Q: What does LDA on r²SCAN+rVV10 geometries give for the W(110)/Al₀.₆₇Sc₀.₃₃N(0001)/Mo(110) capacitor, listed top to bottom, with wurtzite Al₀.₆₇Sc₀.₃₃N, short-circuited (8 cation planes thick, ordered alloy with zigzag chains of the rarer cation, bcc Mo and bcc W strained to fit the film, abrupt single-domain model, polarized away from the top interface) (remark: not checked against measurements)?
A: The out-of-plane electric field in the film (negative if it opposes the polarization) is 2.3 MV/cm.

Task: estimate the HSE06 on r²SCAN geometries result for an extra Ir atom in amorphous Si2N2O (charge 0, mean over cells' lowest sites) (remark: not checked against measurements; a learned potential made the glass; the guest binds to a flaw of the glass in some cells).
Answer: solution energy (against a free Ir atom) -4.21 eV

Q: What does HSE give for nitrogen in an interstitial position in sapphire (Al₂O₃) (μ_tot(q = +2) = 1 μB, μ_tot(q = +1) = 2 μB) (remark: the same atoms are lower as another defect; one vibration describes it poorly; from an extrapolated curve; such barriers missed their lab check, and real ones can be far lower)?
A: The classical capture barrier from the configuration-coordinate curves (electron capture at charge +2) is 0.00 eV.

Q: What does r²SCAN+rVV10//rev-vdW-DF2 give for the reaction Co(acac)2* → Co(acac)* + acac* on Si-terminated CoSi2(111) precovered with 4.7 I per nm² (1.49 nm² cell, acac: acetylacetonate) (remark: the same calculation in rev-vdW-DF2 missed its lab check on clean surfaces' barriers; getting through the layer probably has a higher barrier; may be bound too weakly, as this method favours another spin; it binds differently on the clean surface; the top lies below the separated reactants or products)?
A: The energy of the transition state less that on the clean surface, both relative to the gas is 0.59 eV.

Task: estimate the PBEsol on HSE06 geometries result for a substitutional gold impurity in diamond (C) (net charge -2, electron spin 1/2, roughly Cs local symmetry).
Answer: net spin on all the Au atoms 0.24 electrons and net spin on all the C atoms 0.76 electrons

Task: estimate the r²SCAN result for a vacancy on an O site near the interface of nitrided SiO₂ with Si(001) (1.1 Å from interface 1 in a-SiO₂, coordinated by 2 Si) (remark: one site in one model; shallow levels aren't counted).
Answer: stable charge across the gap of Si 0.00 e

Task: estimate the PBEsol ΔSCF on r²SCAN+rVV10 geometries result for a C atom (in C4H13N2OTi; bonded to 3 H and N; one of 4 alike) of the adsorbed product of the step O-Ti(NMe2)3* + OH → O-Ti(NMe2)2(OH)* + NMe2 (earlier: Ti(NMe2)4 binds at O-H and loses NMe2 as HNMe2) on hydroxylated anatase TiO2(001), with 4.7 terminal OH per nm² (coverage 0.78 per nm²) (remark: not checked against measurements; the real surface's full reconstruction is left out; the product may have lower forms).
Answer: core-level C 1s binding-energy shift (relative to C bonded to 3 H and N in gaseous Ti(NMe2)4, a mean over 8 such atoms) -0.34 eV

Q: What does optB88-vdW on rev-vdW-DF2 geometries give for an ordered monolayer of the amine C6H7N (R-NH2 → RNH2*, R = phenyl) on adsorbate-free RuO₂(110) (grafting density 2.55 molecules/nm², 1 per simulation cell) (remark: this kind of calculation missed its lab check; r2SCAN+rVV10's magnetism here may be an artefact; such changes were mostly too negative; noisy by about 0.05 eV; without spin, though the layer may be magnetic)?
A: The change in work function on coating is -1.45 eV.

Task: estimate the optB88-vdW//rev-vdW-DF2 result for the reaction Si3H8* → SiH3SiH2SiH2* + H* on Ni-terminated δ-Ni2Si(100) (axes b < a < c) precovered with 5.7 Cl per nm² (1.05 nm² cell) (remark: the same calculation in rev-vdW-DF2 missed its lab check on clean surfaces' barriers).
Answer: energy of the transition state relative to the gas-phase reactant -1.16 eV and energy of the transition state less that on the clean surface, both relative to the gas 2.03 eV

Q: What does PBEsol + harmonic transition-state theory on rescaled r²SCAN geometries and vibrations give for Nᵢ diffusion in Ti₂AlC (P6₃/mmc, No. 194) ([001] direction, where diffusivity is lowest) (remark: not checked against measurements; most of the impurity would be trapped at vacancies, so a measured diffusivity would be lower; reaching this path from the most stable site may cost more)?
A: The log10 of the diffusivity in m²/s (100 °C) is -50.2, the log10 of the diffusivity in m²/s (400 °C) is -30.0, the log10 of the diffusivity in m²/s (800 °C) is -20.7, the activation energy of diffusion (Arrhenius slope at 400 °C) is 3.35 eV and the log10 of the diffusion prefactor D0 in m²/s (400 °C) is -5.0.

Q: What does collision-limit rate theory on PW6B95-D3(BJ)//ωB97X-D3(BJ) give for the gas-phase reaction TiHI₃ + H₂ → TiH₂I₂ + HI (remark: the same calculation in ωB97M-V missed its lab check on rates; no saddle was found, and the real rate may be far lower; the pair may lose H2 instead)?
A: The log10 of an upper bound on the rate constant in cm³ molecule⁻¹ s⁻¹ (100 °C, high-pressure limit) is -33.4, the log10 of an upper bound on the rate constant in cm³ molecule⁻¹ s⁻¹ (200 °C, high-pressure limit) is -27.9, the log10 of an upper bound on the rate constant in cm³ molecule⁻¹ s⁻¹ (300 °C, high-pressure limit) is -24.2 and the log10 of an upper bound on the rate constant in cm³ molecule⁻¹ s⁻¹ (400 °C, high-pressure limit) is -21.7.

Task: estimate the PBEsol ΔSCF on r²SCAN+rVV10 geometries result for an O atom (bonded to 2 H, and to Ga of the surface) of intact adsorbed H2O on pristine GaAs (110) facet (coverage = 0.74/nm2) (remark: its lab check passed, but had no case like this).
Answer: core-level O 1s binding energy (from the vacuum level of the adsorbate-free surface, calibrated to one measured line) 538.41 eV

Q: What does r²SCAN ΔSCF on r²SCAN+rVV10 geometries give for a surface N atom (bonded to 3 H and Ga; donating 2 H bonds to N, donating an H bond to O; 0.1 Å below the adsorbate-free surface's top heavy atom) beside reacted acetic acid (split into C2H3O2 (with no bond to the surface) and H (on N)) on GaN(0001) surface with 3/4 of the topmost Ga atoms terminated by NH₂ and the remaining 1/4 by NH₃ (coverage = 0.95/nm2) (remark: its lab check passed, but had no case like this; the slab has an unscreened polarization field; other products may be lower)?
A: The final-state (screening) part of the N 1s shift (relative to the substrate's own line) is 1.54 eV.

Q: What does HISS give for an As vacancy near the pseudomorphic In₀.₅Al₀.₅As/In₀.₅Ga₀.₅As(001) interface (distance into In₀.₅Ga₀.₅As from interface 1: 6.6 Å, first coordination shell of 2 Ga and 2 In) (remark: one site in one model; shallow levels aren't counted)?
A: The stable charge across the gap of In0.5Ga0.5As is 1 e.

Task: estimate the TASK result for an In vacancy near the pseudomorphic In₀.₅Ga₀.₅As/InP(001) interface (in In₀.₅Ga₀.₅As, 2.2 Å from interface 1, bonded to 4 As atoms) (remark: one site in one model; shallow levels aren't counted; a nearby site is lower; a lower state of another sort isn't counted; the defect moves or rebonds away from this site).
Answer: stable charge with the Fermi level at the VBM of In0.5Ga0.5As 1 e and stable charge with the Fermi level at the CBM of In0.5Ga0.5As -3 e

Task: estimate the HSE06 ΔSCF on r²SCAN geometries result for the antimony-oxygen pair (Sb(Ge)–Oᵢ) in Ge (at the measured lattice, charge +1, atom: Ge with 1 O at 1.79 Å, 2 Ge at 2.41 to 2.42 Å and 1 Sb at 2.60 Å, 1.8 Å from the defect) (remark: such values missed their lab check; one k-point can split like atoms by about 0.3 eV; it made Ge-O's shifts about four times too small).
Answer: core-level Ge 2p binding-energy shift (relative to the perfect crystal) 0.68 eV

Q: What does r²SCAN give for the Ti-F pair (Ti on Mo's site and F off-centre on a vacant Mo site) in Mo (Im-3m) (108-site supercell, 3.79 Å apart, on lattice sites 4.46 Å apart, sharing 2 host neighbours, F beside 5 Mo)?
A: The change in the relaxation volume on pairing is -0.1 Å³, the largest displacement of a host atom is 0.08 Å, the Bader charge of Ti is 1.21 e, the shortest Ti-Mo distance is 2.74 Å, the displacement of Ti off the lattice site is 0.01 Å and the Bader charge of F is -0.79 e.

Task: estimate the HSE result for a substitutional bismuth impurity at the silicon site in Si₂CN₄ (Aea2, No. 41) (Δμi = 0 for all elements, relative to the elemental phases) (remark: not checked against measurements).
Answer: formation energy with Fermi level at valence band top (charge -3) 18.98 eV

Task: estimate the CCSD(T)//ωB97X-D3(BJ) result for gaseous BMe2(StBu) (name: (tert-butanethiolato)dimethylborane) (remark: not checked against measurements; the ion is at best metastable).
Answer: adiabatic electron affinity -0.54 eV and anion vertical detachment energy 0.33 eV

Q: What does r²SCAN give for a Zn atom (bonded to 4 O; 3.42 Å from the defect) at an O vacancy with one H 2.6 Å away (charge -1; as H on metal; the missing O was bonded to 2 In and 1 Zn; the metals nearest to the vacant site are In at 1.5 Å, In at 1.9 Å, Zn at 3.3 Å, Zn at 3.4 Å and Zn at 3.5 Å) in amorphous InGaZnO4 of low density (5.53 g/cm³) (remark: not checked against measurements; a learned potential made the glass; the structure isn't a minimum in HSE06; metals trap two of the electrons, and in HSE06 such forms are almost never as stable as charge +1; without the cell's charged background, about 0.2 eV higher per unit of positive charge; with the core hole its sign may differ)?
A: The initial-state Zn 1s binding-energy shift (relative to its element's mean in the defect-free film) is 0.17 eV and the initial-state Zn 1s binding-energy shift (relative to the same atom without the defect) is 0.50 eV.

Task: estimate the HSE06 on r²SCAN geometries result for a Zn atom (bonded to 4 O; 1.88 Å from the defect) at an O vacancy (charge +2; the missing O was bonded to 2 Ga and 1 Zn; nearest metals Zn at 1.9 Å, Ga at 2.5 Å, Ga at 2.8 Å, Ga at 2.8 Å and Ga at 3.2 Å) in amorphous Ga-Zn oxide (Ga:Zn = 2:1) (remark: such values missed their lab check; a learned potential made the glass).
Answer: quadrupole coupling C_Q of ⁶⁷Zn 8.5 MHz

Q: What does r²SCAN + harmonic transition-state theory give for an extra C atom in amorphous Mo2C (mean over cells, no tunneling) (remark: not checked against measurements; a most stable site has a host atom moved to another place, and a lower one may have been missed; mostly host atoms move at a saddle, so the prefactor is poor; exchange with the host's own atoms wasn't searched, and may be easier; for H in metallic glasses such barriers are mostly above the measured ones; a learned potential made the glass; may be off by several orders of magnitude)?
A: The log10 of the diffusivity in m²/s (25 °C) is -52.2, the log10 of the diffusivity in m²/s (100 °C) is -43.1 and the log10 of the diffusivity in m²/s (400 °C) is -26.8.

Task: estimate the r²SCAN result for interfacial diffusion of Mo at the Rh(111)/α-Al₂O₃(0001) coincidence interface with Al termination (3:1 heterointerface supercell, azimuthal angle 30°, misfit strain of -2.2% and -2.2% accommodated in Al₂O₃) (remark: this method missed its lab check; an idealized interface; the cell's two interfaces act on each other across the thin layer).
Answer: migration barrier of the pair of substitutional Mo and a vacancy on Rh sites (along [-101]) 1.91 eV and migration barrier of the pair of substitutional Mo and a vacancy on Rh sites (along [1-21]) 1.91 eV

Task: estimate the r²SCAN result for an extra Na atom in amorphous Zr41Si11N48 (relaxed from the largest voids, mean over sites) (remark: a learned potential made the glass).
Answer: Bader charge of Na (at rest) 0.81 e, Bader volume of Na (at rest) 8.1 Å³, magnetic moment of Na (at rest) 0 μB and distance from Na to its nearest atom (at rest) 2.43 Å